r²SCAN+U gives VTiCaO5 [C2/c, monoclinic] a mean Bader basin volume (Ca) of 12.2 Å³, a mean Bader basin volume (Ti) of 6.8 Å³, a mean Bader basin volume (V) of 8.3 Å³ and a mean Bader basin volume (O) of 14.2 Å³. r²SCAN predicts that ZnAgCaGe2 [I-4m2, tetragonal] has a mean Bader basin volume (Ca) of 14.5 Å³, a mean Bader basin volume (Ag) of 21.1 Å³, a mean Bader basin volume (Zn) of 16.2 Å³ and a mean Bader basin volume (Ge) of 23.5 Å³. r²SCAN gives BiAu10Ba [Pmmm, orthorhombic] a mean Bader basin volume (Ba) of 24.7 Å³, a mean Bader basin volume (Au) of 20.5 Å³ and a mean Bader basin volume (Bi) of 27.6 Å³. r²SCAN predicts that GaZnCu4TiSc [P4/mmm, tetragonal] has a mean Bader basin volume (Sc) of 10.3 Å³, a mean Bader basin volume (Ti) of 10.2 Å³, a mean Bader basin volume (Cu) of 15.0 Å³, a mean Bader basin volume (Zn) of 14.8 Å³ and a mean Bader basin volume (Ga) of 14.7 Å³. r²SCAN+rVV10 gives BiSb4S8 [F-43m, cubic] a mean Bader basin volume (Bi) of 28.0 Å³, a mean Bader basin volume (Sb) of 20.0 Å³ and a mean Bader basin volume (S) of 31.7 Å³. r²SCAN gives Cd2Na3Cl7 [Cmc2_1, orthorhombic] a mean Bader basin volume (Na) of 9.8 Å³, a mean Bader basin volume (Cd) of 15.9 Å³ and a mean Bader basin volume (Cl) of 32.4 Å³. r²SCAN gives Ir5Sc [Cmmm, orthorhombic] a mean Bader basin volume (Sc) of 8.7 Å³ and a mean Bader basin volume (Ir) of 16.0 Å³. r²SCAN gives HfNbCAs [P63mc] a mean Bader basin volume (Hf) of 12.4 Å³, a mean Bader basin volume (Nb) of 12.8 Å³, a mean Bader basin volume (C) of 13.3 Å³ and a mean Bader basin volume (As) of 21.5 Å³. r²SCAN predicts that RbTlCeF6 [P42nm] has a mean Bader basin volume (Rb) of 27.0 Å³, a mean Bader basin volume (Tl) of 32.3 Å³, a mean Bader basin volume (Ce) of 16.1 Å³ and a mean Bader basin volume (F) of 18.8 Å³. r²SCAN gives NbCo6Al5 [Cmmm] a mean Bader basin volume (Nb) of 12.6 Å³, a mean Bader basin volume (Co) of 17.2 Å³ and a mean Bader basin volume (Al) of 5.7 Å³. r²SCAN gives CuPt2Ge [P4/mmm, tetragonal] a mean Bader basin volume (Pt) of 17.2 Å³, a mean Bader basin volume (Cu) of 10.1 Å³ and a mean Bader basin volume (Ge) of 12.3 Å³. r²SCAN gives GaNiLa [P2_1/c, monoclinic] a mean Bader basin volume (La) of 23.3 Å³, a mean Bader basin volume (Ni) of 17.8 Å³ and a mean Bader basin volume (Ga) of 21.1 Å³. r²SCAN+rVV10 predicts that GaTlCl4 [Pnma, orthorhombic] has a mean Bader basin volume (Tl) of 32.8 Å³, a mean Bader basin volume (Ga) of 10.6 Å³ and a mean Bader basin volume (Cl) of 31.8 Å³. r²SCAN+rVV10 gives C10H21NO3 [P21] a mean Bader basin volume (C) of 7.9 Å³, a mean Bader basin volume (H) of 5.5 Å³, a mean Bader basin volume (O) of 16.0 Å³ and a mean Bader basin volume (N) of 6.3 Å³. r²SCAN predicts that AuNb3Ti6 [P2_1/m, monoclinic] has a mean Bader basin volume (Ti) of 13.0 Å³, a mean Bader basin volume (Nb) of 23.1 Å³ and a mean Bader basin volume (Au) of 26.5 Å³. r²SCAN gives Ni8LaCaC2 [P6/mmm, hexagonal] a mean Bader basin volume (Ca) of 11.4 Å³, a mean Bader basin volume (La) of 19.9 Å³, a mean Bader basin volume (Ni) of 12.4 Å³ and a mean Bader basin volume (C) of 8.5 Å³. r²SCAN+U+rVV10 predicts that MoCs2Br5Cl [Fmm2, orthorhombic] has a mean Bader basin volume (Cs) of 36.3 Å³, a mean Bader basin volume (Mo) of 13.5 Å³, a mean Bader basin volume (Br) of 35.9 Å³ and a mean Bader basin volume (Cl) of 31.8 Å³. r²SCAN predicts that In2Au4Ag3 [C2/m, monoclinic] has a mean Bader basin volume (Ag) of 16.7 Å³, a mean Bader basin volume (Au) of 20.4 Å³ and a mean Bader basin volume (In) of 16.3 Å³. r²SCAN predicts that In3CuCa3Si2 [P-62m, hexagonal] has a mean Bader basin volume (Ca) of 14.2 Å³, a mean Bader basin volume (Cu) of 20.6 Å³, a mean Bader basin volume (In) of 25.9 Å³ and a mean Bader basin volume (Si) of 30.5 Å³. r²SCAN gives V4CN [P2_1/c, monoclinic] a mean Bader basin volume (V) of 10.6 Å³, a mean Bader basin volume (C) of 11.0 Å³ and a mean Bader basin volume (N) of 9.6 Å³. r²SCAN+U gives Mn2O3F [Amm2, orthorhombic] a mean Bader basin volume (Mn) of 7.2 Å³, a mean Bader basin volume (O) of 11.6 Å³ and a mean Bader basin volume (F) of 10.9 Å³. r²SCAN+rVV10 gives AgCaSrSb [F-43m, cubic] a mean Bader basin volume (Sr) of 19.7 Å³, a mean Bader basin volume (Ca) of 15.6 Å³, a mean Bader basin volume (Ag) of 33.5 Å³ and a mean Bader basin volume (Sb) of 45.0 Å³. r²SCAN gives Ta2CdSr3O9 [C2, monoclinic] a mean Bader basin volume (Sr) of 16.6 Å³, a mean Bader basin volume (Cd) of 13.6 Å³, a mean Bader basin volume (Ta) of 9.0 Å³ and a mean Bader basin volume (O) of 13.7 Å³. r²SCAN+rVV10 gives PdLa4PTe2 [P2/m, monoclinic] a mean Bader basin volume (La) of 23.8 Å³, a mean Bader basin volume (Pd) of 34.1 Å³, a mean Bader basin volume (P) of 33.1 Å³ and a mean Bader basin volume (Te) of 41.7 Å³.